First-principles data

## HfZr3 in Pmm2
r2SCAN results
total DOS at the Fermi energy calculated with SOC: 0.72 per eV per atom
atomization energy per atom with SOC: 5.69 eV per atom

## Ru6Ta5Ti in Immm
r2SCAN results
total DOS at the Fermi energy calculated with SOC: 0.76 per eV per atom
atomization energy per atom with SOC: 7.04 eV per atom

## Ta4RhPt3 in C2/m
r2SCAN results
total DOS at the Fermi energy calculated with SOC: 0.56 per eV per atom
atomization energy per atom with SOC: 7.01 eV per atom

## SnNi5Te2 in I4/mmm
r²SCAN+rVV10 results
total DOS at the Fermi energy calculated with SOC: 0.48 per eV per atom

## FeMnI6 in C2/m
r²SCAN+U+rVV10 results
total DOS at the Fermi energy calculated with SOC: 0.52 per eV per atom

## Ga16Ir7Sc6 in Fm-3m
r2SCAN results
total DOS at the Fermi energy calculated with SOC: 0.38 per eV per atom

## Ca2Pd5Au4 in Fmmm
r2SCAN results
total DOS at the Fermi energy calculated with SOC: 0.43 per eV per atom

## Ga2CaSb2 in R-3m
r²SCAN+rVV10 results
total DOS at the Fermi energy calculated with SOC: 0.04 per eV per atom

## Ir5Th in P6/mmm
r2SCAN results
total DOS at the Fermi energy calculated with SOC: 1.12 per eV per atom

## Au6CaGe2 in P4/mmm
r2SCAN results
total DOS at the Fermi energy calculated with SOC: 0.30 per eV per atom

## Sn4Zn3IrBa2 in P-4m2
r2SCAN results
total DOS at the Fermi energy calculated with SOC: 0.53 per eV per atom

## Au3Sr in Pnma
r2SCAN results
total DOS at the Fermi energy calculated with SOC: 0.27 per eV per atom